First-principles data

The etch step *Ru + *Br → RuBr(g) (the Ru is an adatom, and takes Br from the terrace) on Ru(0001) with 1.0 Br per nm² on its terrace (1.01 nm² cell) was studied in RPBE//r2SCAN+rVV10 (remark: not checked against measurements; a structure isn't fully relaxed; its electronic state is in doubt), where its reaction energy (to the adsorbed products, before desorption) equals 0.28 eV. SiCl₂I₂* -> SiCl₂I* + I* on IrSi(011) with Si termination, in the b < a < c setting was studied in rev-vdW-DF2 (remark: not checked against measurements), where its reaction energy (each species adsorbed separately) equals -1.77 eV. the reaction Mo(N(CH3)2)2* → Mo(N(CH3)2)* + N(CH3)2* on Mo(111) was studied in rev-vdW-DF2 (remark: this method puts whole depositions too far uphill), where its reaction energy (each species adsorbed separately) equals 0.08 eV. Within optB88-vdW//r2SCAN+rVV10, the reaction N-H* + HfCl4 → N-HfCl3* + HCl at a full inhibitor layer of trichloro(propyl)silane (bound by Si(nPr)Cl3 + H* → SiC3H7Cl2* + HCl; 2.6 per nm²) on NH₂/NH-terminated amorphous Si₃N₄ (4.3 NH₂/nm², 4.3 NH/nm²) (lateral cell area: 1.16 nm²) (remark: not checked against measurements; its edge-sharing tetrahedra may be unusually reactive; one patch of a glass that a learned potential made; the slab has a lower form) is found to have a reaction energy (from the separated reactants to the adsorbed products) of 0.43 eV and a reaction energy (from the separated reactants to the separated products) of 0.71 eV. Within rev-vdW-DF2//r2SCAN+rVV10, the reaction Cl* + H* → HCl(g) (recombinative desorption) at neighbouring atoms of two dimers in one row (Si-Cl and Si-H) on otherwise clean Si(001)-2×1, with one Sn atom in the nearest like top site that isn't bonded to the site (2.36 nm² cell) (remark: not checked against measurements; a state with two lone dangling bonds may have a lower, spin-polarized form) is found to have a reaction energy (to the separated products) of 2.32 eV, a reaction energy (to the adsorbed products, before desorption) of 1.93 eV and a desorption energy of the gaseous product of 0.39 eV. Within RPBE//rev-vdW-DF2, H abstraction from adsorbed cyclo[CH₂CH₂CH₂CH₂CH₂CH] giving adsorbed cyclo[CH₂CH₂CH₂CH₂CHCH] and adsorbed H on Ru/Si-terminated CsCl-type RuSi(110) (remark: not checked against measurements) is found to have a reaction energy (each species adsorbed separately) of 0.15 eV. SiCl₂OCH(CH₃)₂(ads) → CH₃CH(CH₃)O(ads) + SiCl₂(ads) on C54-phase TiSi₂(111) with Si termination was studied in optB88-vdW//rev-vdW-DF2 (remark: not checked against measurements), where its reaction energy (each species adsorbed separately) equals 0.49 eV. the surface reaction CH₂CHC(ads) → CHCHC(ads) + H(ads) on the Mo/N-terminated (001) plane of β-Mo₂N was studied in r2SCAN+rVV10//rev-vdW-DF2 (remark: not checked against measurements; the program warned about an electronic state), where its reaction energy (each species adsorbed separately) equals 0.86 eV. the reaction TiCpCl3* → Ti(cyclo[CCHCHCHCH])Cl3* + H* on Al-terminated Al3Ti(110) was studied in rev-vdW-DF2 (remark: this method puts whole depositions too far uphill), where its reaction energy (each species adsorbed separately) equals -0.48 eV. Within r2SCAN+rVV10//rev-vdW-DF2, the reaction SiH4* → SiH3* + H* on Si-terminated ZrSi2(021) (axes c < a < b) (remark: not checked against measurements) is found to have a reaction energy (each species adsorbed separately) of -1.55 eV. Within RPBE//rev-vdW-DF2, the reaction CHCHCH* → C2H2* + CH* on Si-terminated TaSi2(10-12) (remark: not checked against measurements) is found to have a reaction energy (each species adsorbed separately) of 0.34 eV. Within optB88-vdW//rev-vdW-DF2, CH₂OH(ads) → HCHO(ads) + H(ads) on Si-terminated tetragonal MoSi₂(112) (remark: not checked against measurements) is found to have a reaction energy (each species adsorbed separately) of -0.69 eV. the elementary step CH₃CHCH* → CH₃CCH* + H* on the Ni-terminated (100) surface of δ-Ni₂Si (axes b < a < c) was studied in RPBE//rev-vdW-DF2 (remark: not checked against measurements), where its reaction energy (each species adsorbed separately) equals 0.55 eV. the reaction CH3* → CH2* + H* on Al/Ni-terminated NiAl(110) precovered with 8.5 CH3 per nm² (simulation cell of 0.94 nm² in the surface plane) was studied in rev-vdW-DF2 (remark: not checked against measurements; the layer rearranges into a higher form than its reference, and a lower one may exist), where its reaction energy (each species adsorbed separately) equals 0.30 eV. Within rev-vdW-DF2, the surface reaction CH₃N(CH₃)CH₂CHN(CH₃)CH₃(ads) + O(ads) → CH₃N(CH₃)CH₂CN(CH₃)CH₃(ads) + OH(ads) on Ni(111) (remark: not checked against measurements) is found to have a reaction energy (each species adsorbed separately) of 0.00 eV. Within HSE06-D3(BJ)//r2SCAN+rVV10, the reaction AcOH → OAc* + H* (by O-H scission, opening one of the surface's Si-Si bonds; AcOH = acetic acid) on H-passivated Si(100)-2×1 with each dimer atom bonded to one H (lateral cell area: 1.18 nm²) (remark: not checked against measurements) is found to have a reaction energy (from the separated reactants to the adsorbed products) of -0.68 eV. Within r2SCAN+rVV10//rev-vdW-DF2, the elementary step N₂H₄* → NH₂NH* + H* on NH-covered Ir(111) with 3.9 preadsorbed NH per nm² (simulation cell of 1.03 nm² in the surface plane) (remark: not checked against measurements; the layer has a lower arrangement that the search missed; the search may have missed a lower arrangement of the layer) is found to have a reaction energy (each species adsorbed separately) of -0.03 eV. Within optB88-vdW//rev-vdW-DF2, the SiF₃CH₃* fragmentation step giving CH₃* + SiF₃* on an W(110) slab (remark: not checked against measurements) is found to have a reaction energy (each species adsorbed separately) of -0.93 eV. Within rev-vdW-DF2, the reaction Al(N(CH3)2)2* → Al(N(CH3)2)* + N(CH3)2* on Al-terminated RuAl(100) (remark: this method puts whole depositions too far uphill) is found to have a reaction energy (each species adsorbed separately) of 0.53 eV. CH₂C(O)CHN(CH₂)CH₂O(ads) → CH₂N(CH₂)CHC(CH₂)O(ads) + O(ads) on the Cu(111) surface was studied in RPBE//rev-vdW-DF2 (remark: not checked against measurements), where its reaction energy (each species adsorbed separately) equals 0.57 eV. the CHNC* fragmentation step giving CH* + CN* on an Rh(111) slab was studied in RPBE//rev-vdW-DF2 (remark: not checked against measurements), where its reaction energy (each species adsorbed separately) equals -0.70 eV. Within rev-vdW-DF2, the reaction Hf(HN(CH3)2)(NH)* → Hf(NH)* + HN(CH3)2* on Hf/N-terminated HfN(100) (remark: this method puts whole depositions too far uphill; the program warned about an electronic state) is found to have a reaction energy (each species adsorbed separately) of 0.08 eV. The reaction Si-O + HCl → Si-Cl + H-O of one molecule with one Si-O bond in a-SiO₂ (mean of representative bonds, n = 3) was studied in rev-vdW-DF2 on r2SCAN+rVV10 geometries (remark: the same calculation in r2SCAN+rVV10 missed its lab check on reaction energies; a learned potential made the glass; at some sites the attacked bond doesn't fully break), where its reaction energy (from the free gas and the empty glass, negative if favourable) equals 1.07 eV. Within HSE06-D3(BJ)//r2SCAN+rVV10, the reaction Br* + H* → HBr(g) (recombinative desorption) at two neighbouring top atoms (Ge-Br and Ge-H) on hydrogen-passivated germanium (111) surface outside the reaction site (1.25 nm² slab cell) (remark: not checked against measurements) is found to have a reaction energy (to the separated products) of 2.65 eV.